K₂Fe₂O(BO₃)₂ (No. 150) / r2SCAN+U shifted to the HSE06 gap / onset of direct absorption at 1 per μm: 4.56 eV / calculated onset above band gap: 0.05 eV / onset of direct absorption at 10 per μm: 4.80 eV / direct absorption at 589 nm: 0.00 per μm / efficiency of an ideal solar cell 0.5 μm thick by direct absorption: 0.0 %
Sc-Rh compound Sc₇Rh₃ (No. 186) / r2SCAN / states at the Fermi level: 0.63 per eV per atom